First-principles data

According to TASK on r²SCAN geometries, the β polymorph of Ga2O3 (C2/m) with 9.5×10²⁰ tantalum atoms per cm³ in place of 2.5% of its gallium atoms (charge-neutral periodic doping, site bonded to 6 oxygen atoms, cell fixed to the undoped r2SCAN lattice, dopant site symmetry m, no spin-orbit interaction) (remark: not checked against measurements) has a mean energy of the lowest Ta d resonance in the majority spin channel of the conduction band relative to the VBM of 5.17 eV, a minimum energy of the lowest spin-majority Ta d level in the CB, measured from the valence band maximum of 5.16 eV, a top of the lowest majority-spin Ta d level in the conduction band above the valence band edge of 5.19 eV, a lowest majority-spin Ta d-level occupancy in the CB of 0.0 % and a Ta character of the lowest majority spin Ta d-derived conduction-band level of 72 %.